Simulation summary

| crystal | space group | system | method | result |
|---|---|---|---|---|
| Ta4WMo | P4/mmm | - | vdW-DF3-opt1 | density of states within about 0.2 eV of the Fermi level 0.951 states/eV per atom |
| Cd4Se2Te3Zn | R3m | - | PET-OMat-S (machine-learned potential) | volume 32.4 Å³/atom |
| anticotunnite Li2S | - | under biaxial strain of -0.5% in the (100) plane | DD-r2SCANH | calculated smallest direct gap 6.223 eV |
| GeSbSe3 | R-3 | uniaxially strained by -0.5% along [1-100] | rVV10 | lowest optical phonon at the zone centre (negative if imaginary) 34.08 cm⁻¹ |
| BaCo2F6 | P-31m | uniaxially strained by +0.8% along [11-20] | PBEsol+U | net moment 0.67 μB/atom |
| CuIr | I41/amd | - | DFT (r2SCAN) | density 16.36 g/cm³; mean distance to the nearest neighbour 2.634 Å; lattice constant a 3.743 Å; lattice constant c 7.412 Å; mean distance from the Cu site to its 12 nearest neighbours 2.638 Å |
| BeHg3S2Se2 | Fmm2 | under biaxial strain of -2% in the (001) plane | hybrid DFT (HSE06) | calculated smallest direct gap 1.008 eV; energy relative to the unstrained cell 4.140 meV/atom; mean in-plane stress, positive in tension -1.409 GPa |
| SrLa | P4/nmm | on the lattice of CaLa | DFT-LDA | density of states within about 0.2 eV of the Fermi level 1.171 states/eV per atom |
| PdPt5Ag2 | Immm | +1.6% uniaxial strain along [001] | hybrid DFT (HSE06) | density of states within about 0.2 eV of the Fermi level 0.665 states/eV per atom; energy relative to the unstrained cell 1.611 meV/atom; uniaxial stress, positive in tension 2.349 GPa |
| InLiSeSnTe3 | P1 | - | hybrid DFT (HSE06) | density 4.961 g/cm³; mean distance to the nearest neighbour 2.659 Å; lattice constant a 6.209 Å; lattice constant b 6.305 Å; lattice constant c 7.397 Å; mean distance from the Li site to its 4 nearest neighbours 2.765 Å |
| ReTi2V9 | Cmmm | - | DFT (PBEsol) | density of states within about 0.4 eV of the Fermi level 1.459 states/eV per atom |
| Cl6PbRb2 | Fm-3m | - | DFT-LDA | calculated band gap 0.42 eV |